DFT results

compound  space group  case  method  remark  result  observed
LaZn2Pt3  Cmmm, #65  -  DFT (PBEsol)  -  lattice constant a 5.251 Å; lattice constant b 9.356 Å; lattice constant c 4.328 Å; density 13.35 g/cm³; mean distance to the nearest neighbour 2.692 Å; shortest distance from Pt to its first shell of neighbours 2.617 Å  -
TiC  P63mc  -  PET-OMAD-S (machine-learned potential)  -  formation energy -0.32 eV/atom  TiC (NaCl type, Fm-3m): formation enthalpy = -183.8 kJ/mol
CSi2N4  P21/m, #11  -  PBE0@PBE  -  calculated smallest direct gap 4.695 eV  -
AuBiAsI  R3m  -  SevenNet-0+D3(BJ) (machine-learned potential)  -  formation energy -0.07 eV/atom  -
W3Se4Te2  P3m1  on the lattice of Pt3Se4Te2  rVV10  doubtful  density of states within about 0.2 eV of the Fermi level 0.807 states/eV per atom  -
Ge2SbVO6  Amm2, #38  -  PET-OMat-S (machine-learned potential)  without LO-TO splitting  highest zone-center phonon 850 cm-1  -
ordered Sn1.5Ge1.5N4  R3, #146  -  PBE0@PBE  -  calculated band gap 2.06 eV  -
ordered Mg0.75Cd0.25S  P-43m, #215  under biaxial strain of -4.5% in the (111) plane, other dimensions fixed  DFT (LDA)  -  hole mass (harmonic mean over directions) 0.583 m_e  -